Simulation summary

According to HSE06 + spin-orbit coupling, Si0.125Ge0.875/Al0.375Ga0.625As0.5625P0.4375 grown on Ge(110) has a valence band step from Al0.375Ga0.625As0.5625P0.4375 to Si0.125Ge0.875 of 0.891 eV, a calculated band gap E_g of Si0.125Ge0.875 of 0.767 eV and a calculated band gap E_g of Al0.375Ga0.625As0.5625P0.4375 of 1.966 eV.

According to r²SCAN+rVV10, orthorhombic copper monotelluride (001)/tetragonal iridium oxide (110) has a work of separation of 0.56 J/m^2, a shortest film–substrate distance of 2.38 Å and a contact potential V_c of -1.39 eV.

According to r²SCAN+rVV10 with HSE06 band edges, orthorhombic GeAsSe(001) covered by cubic barium sulfide (100) has a valence band step from GeAsSe to BaS of 0.51 eV and a conduction band step from GeAsSe to BaS of 1.29 eV.

According to r²SCAN+rVV10, P63/mmc Zr2InN(10-10) on Cmc21 MoP2(010) has a work of separation of 1.62 J/m^2, a shortest film–substrate distance of 2.62 Å and a contact potential V_c of -1.10 eV.